[RPBE//rev-vdW-DF2] loss of one O atom from adsorbed RuO2 to the Ru(0001) surface, leaving RuO* and O*, at a silicon precoverage of 15.7 atoms per nm², 1.02 nm² cell (remark: the layer is metastable; the clean surface was searched harder than the layer; no saddle was found on the path): gas-referenced peak energy of the proposed pathway relative to that on the bare surface = -1.61 eV